[DFT-r2SCAN] Ir1 O4 Rh1(102) in P-42₁m: γ_surf = 1.89 J m-2
[HSE06 with spin-orbit coupling] SbSe in P-3m1: Eg (HSE06+SOC) = 0.02 eV, signed inversion gap at the HSE06 level (positive if normal, negative if inverted) = -0.34 eV, topologically nontrivial band gap calculated with HSE06 = 0.00 eV